DFT results

Task: estimate the r2SCAN result for Na₂S₂O₇ (sodium pyrosulfate) (P1̄).
Answer: magnetic moment 0.0 μB per atom

Q: What does r2SCAN give for Zr11WC12 (C2/m)?
A: The magnetic moment is 0.0 μB per atom.

Task: estimate the r²SCAN+rVV10 result for TlInS₂ (thallium indium disulfide) (I4̄2d).
Answer: magnetic moment 0.0 μB per atom

Q: What does r2SCAN give for AgGe₂₃O₄₇ (Pm) (remark: the magnetic order is undecided)?
A: The magnetic moment is 0.0 μB per atom.

Q: What does r2SCAN give for CuCd₂GaS₄ (I4̄2m)?
A: The magnetic moment is 0.0 μB per atom.

Task: estimate the r2SCAN result for Y₃Th₅Co₅Si₉ (Amm2) (remark: the magnetic order is undecided).
Answer: magnetic moment 0.0 μB per atom

Task: estimate the HSE06 result for Rb₅Ti₄O₆F₉ (C2/m).
Answer: magnetic moment 0.0 μB per atom

Q: What does r²SCAN+rVV10 give for ZnH(OH) (Cmc2₁)?
A: The magnetic moment is 0.0 μB per atom.

Q: What does HSE06 give for CaZn₂N₂ (P3̄m1)?
A: The magnetic moment is 0.0 μB per atom.

Q: What does PBEsol give for Hf3NbN4 (I4/mmm)?
A: The magnetic moment is 0.0 μB per atom.

Task: estimate the r2SCAN result for MnIr₂Pd (P4/nmm).
Answer: magnetic moment 0.0 μB per atom

Q: What does r2SCAN give for LiScHf₄Zr₁₅O₃₉ (P1)?
A: The magnetic moment is 0.0 μB per atom.